Calculations on Hf4ZrN4 (space group I4/m) (-0.5% (001) biaxial strain) with PBEsol yield a ΔE vs. the undeformed cell of 0.985 meV/atom and an average in-plane normal stress (+ tensile, − compressive) of -2.245 GPa.

With r²SCAN, we obtain for TaAsP (space group P2/c) (-1.6% axial strain in the [010] direction) a ΔE vs. the undeformed cell of 3.535 meV/atom and a uniaxial stress σ (positive in tension) of -4.121 GPa.

With PET-OMat-S+D3(BJ) (machine-learned potential), we obtain for Na3TaF8 (space group C2/c) (-1% (100) biaxial strain) a ΔE vs. the undeformed cell of 0.582 meV/atom and an average in-plane normal stress (+ tensile, − compressive) of -0.772 GPa.

Calculations on Zn2SbTi3O8 (space group R-3m) (+2% (10-10) biaxial strain) with HSE06 (remark: doubtful: the cells may differ in a second way, such as a distortion that only some of them made, so their differences needn't come from the stated change) yield a ΔE vs. the undeformed cell of 0.179 meV/atom and an average in-plane normal stress (+ tensile, − compressive) of 3.514 GPa.

With PET-OMat-S (machine-learned potential), we obtain for Zr2CoGe (space group P21/m) (+1% biaxial strain in the (010) plane, other dimensions held) a ΔE vs. the undeformed cell of 3.060 meV/atom and an average in-plane normal stress (+ tensile, − compressive) of 2.631 GPa.

Calculations on InBr (space group Cmcm) (-1.5% (010) biaxial strain) with PBEsol yield a ΔE vs. the undeformed cell of 2.344 meV/atom and an average in-plane normal stress (+ tensile, − compressive) of -0.693 GPa.

Calculations on PtN2 (space group Pa-3) (+0.5% uniaxial strain along [001]) with PBEsol yield a ΔE vs. the undeformed cell of 0.534 meV/atom and a uniaxial stress σ (positive in tension) of 3.690 GPa.

With PET-MAD-S 1.6+D3(BJ) (machine-learned potential), we obtain for ZrSnPtS6 (space group P3m1) (+1% (0001) biaxial strain) a ΔE vs. the undeformed cell of 2.356 meV/atom and an average in-plane normal stress (+ tensile, − compressive) of 1.769 GPa.

With SevenNet-0 (machine-learned potential), we obtain for Ca5P8 (space group C2/m) (+2% (001) biaxial strain) a ΔE vs. the undeformed cell of 4.757 meV/atom and an average in-plane normal stress (+ tensile, − compressive) of 1.628 GPa.

With r²SCAN, we obtain for BeCuGaSe3 (space group Cc) (-1% (001) biaxial strain) a ΔE vs. the undeformed cell of 2.085 meV/atom and an average in-plane normal stress (+ tensile, − compressive) of -1.623 GPa.

Calculations on WSSe (space group P-6m2) (-1% biaxial strain in the (0001) plane) with rev-vdW-DF2 yield a ΔE vs. the undeformed cell of 3.294 meV/atom and an average in-plane normal stress (+ tensile, − compressive) of -2.682 GPa.

Calculations on Al6N5As (space group R3) (+1% biaxial strain in the (0001) plane, other dimensions held) with SevenNet-l3i5 (machine-learned potential) yield a ΔE vs. the undeformed cell of 2.941 meV/atom and an average in-plane normal stress (+ tensile, − compressive) of 3.767 GPa.

With r²SCAN, we obtain for chalcopyrite ZnGeAs2 ([100] axis strained by +2.4%, remaining dimensions unchanged) a ΔE vs. the undeformed cell of 4.359 meV/atom and a uniaxial stress σ (positive in tension) of 2.561 GPa.

With PET-OMat-S (machine-learned potential), we obtain for Pb6S2SeTe3 (space group Pmmm) (+1.5% (001) biaxial strain) a ΔE vs. the undeformed cell of 3.278 meV/atom and an average in-plane normal stress (+ tensile, − compressive) of 1.068 GPa.

Calculations on antifluorite Mg2Ge (space group Fm-3m) (-1% (111) biaxial strain) with r²SCAN yield a ΔE vs. the undeformed cell of 2.006 meV/atom and an average in-plane normal stress (+ tensile, − compressive) of -1.438 GPa.

Calculations on SrTaO3 (space group I4/mcm) (+0.5% uniaxial strain along [110]) with SevenNet-l3i5 (machine-learned potential) yield a ΔE vs. the undeformed cell of 0.278 meV/atom and a uniaxial stress σ (positive in tension) of 1.339 GPa.

Calculations on AgCu (space group P4/mmm) ([110] axis strained by -2.25%, remaining dimensions unchanged) with PET-OMat-S (machine-learned potential) yield a ΔE vs. the undeformed cell of 3.490 meV/atom and a uniaxial stress σ (positive in tension) of -3.413 GPa.

With r²SCAN, we obtain for Ni3C (space group P6322) (+2.25% biaxial strain in the (10-10) plane, other dimensions held) (remark: doubtful) a ΔE vs. the undeformed cell of 14.16 meV/atom.

With MEAM (force field), we obtain for MoPt (space group Pmma) (+1.5% (001) biaxial strain) a ΔE vs. the undeformed cell of 9.831 meV/atom and an average in-plane normal stress (+ tensile, − compressive) of 7.157 GPa.

Calculations on YScTaNbO8 (space group P2) (+2% axial strain in the [100] direction) with MACE-MPA-0 (machine-learned potential) yield a ΔE vs. the undeformed cell of 2.397 meV/atom and a uniaxial stress σ (positive in tension) of 3.148 GPa.

Calculations on Li5HCl4 (space group I4/mmm) (-1% axial strain in the [110] direction) with AM05 yield a ΔE vs. the undeformed cell of 0.276 meV/atom and a uniaxial stress σ (positive in tension) of -0.577 GPa.

With PET-OMAD-S (machine-learned potential), we obtain for LuNi3Si2 (space group P6/mmm) (+0.5% (0001) biaxial strain) a ΔE vs. the undeformed cell of 0.501 meV/atom and an average in-plane normal stress (+ tensile, − compressive) of 1.195 GPa.

With PET-OMat-S (machine-learned potential), we obtain for Fe13Ni (space group Amm2) (+0.75% (100) biaxial strain) a ΔE vs. the undeformed cell of 1.437 meV/atom and an average in-plane normal stress (+ tensile, − compressive) of 3.019 GPa.

Calculations on C10H14O4Pt (space group P-1) (+1% biaxial strain parallel to (001), zero out-of-plane strain) with rVV10 yield a ΔE vs. the undeformed cell of 0.192 meV/atom and an average in-plane normal stress (+ tensile, − compressive) of 0.314 GPa.